First-principles data

formula  space group  system  functional  remark  specific surface energy [J m⁻²]
CuIn2AsSe2  I-4m2  (100) surface, 6.3 Å film  AM05  doubtful: it includes the strain energy of another functional's geometry  0.49
monoclinic C4 Mo1 Ti3(010) surface  C2/m, No. 12  film thickness 7.6 Å  r2SCAN  -  3.45
tetragonal Al1 Pt8(100) surface  I4/mmm, No. 139  film thickness 12.4 Å  PET-OMat-S (machine-learned potential)  -  1.94
tetragonal Al1 Nb5 Sn2(101) surface  I4/mcm, No. 140  film thickness 4.6 Å  r2SCAN  -  1.79
gamma-MnO2  C2/m  (001) surface, 6.0 Å film  r²SCAN+rVV10  not the ground state  1.18
AgSbS2  P2/c  (001) surface, 16.2 Å film  PBEsol  -  0.27
CaCoSb2  P4/nmm  (100) surface, 8.5 Å film  r2SCAN  -  0.67
Ir3Zn7  C2/m  (100) surface, 6.7 Å film  r2SCAN  -  1.84
scheelite-type BaMoO4(001) surface  -  film thickness 9.5 Å  HSE06  -  0.36
tetragonal Al4 Sc1 Y5(110) surface  P4/mmm, No. 123  film thickness 7.5 Å  r2SCAN  -  1.20
Ca2PdAu  P21/m  (010) surface, 8.9 Å film  r²SCAN+SOC  doubtful: it includes the strain energy of another functional's geometry  0.89
tetragonal Ir1 O4 Ti1(110) surface  I4_1md, No. 109  film thickness 9.3 Å  HSE06  doubtful: it includes the strain energy of another functional's geometry  1.35
1T-PdSe2  P-3m1  (11-20) surface, 7.5 Å film  HSE06  doubtful: it includes the strain energy of another functional's geometry  0.66
rhombohedral Br3 In1 Sn1(11-20) surface  R3c, No. 161  film thickness 8.0 Å  HSE06  doubtful: it includes the strain energy of another functional's geometry  0.04
orthorhombic Cu1 Ir2 Si3 Sr2(010) surface  Amm2, No. 38  film thickness 8.4 Å  r2SCAN  -  1.32
monoclinic Ga5 Mg1(110) surface  C2/m, No. 12  film thickness 7.3 Å  LDA  doubtful: it includes the strain energy of another functional's geometry  0.53
trigonal Ag2 As2 Ca1 Sr1(11-20) surface  P-3m1, No. 164  film thickness 11.1 Å  HISS  doubtful: it includes the strain energy of another functional's geometry  0.81
orthorhombic In1 N1 Sc2(001) surface  Cmcm, No. 63  film thickness 11.2 Å  HSE06  doubtful: it includes the strain energy of another functional's geometry  1.04
orthorhombic Ag2 O4 Se1(001) surface  Fddd, No. 70  film thickness 9.4 Å  r2SCAN  -  0.38
GeTe2  C2/c  (001) surface, 14.4 Å film  r2SCAN  -  0.41
HfNi7As2  I4/mmm  (100) surface, 5.6 Å film  HSE06  doubtful: it includes the strain energy of another functional's geometry  1.65
hexagonal Bi1 K1 Pb1(10-10) surface  P6_3mc, No. 186  film thickness 8.1 Å  PBEsol  -  0.49
Nb2W2Mo  Fmm2  (110) surface, 7.8 Å film  r2SCAN  -  3.20
hexagonal Ag3 Cu1 In3(0001) surface  P6_3/mmc, No. 194  film thickness 11.2 Å  r²SCAN+D3(BJ)-ATM  -  0.95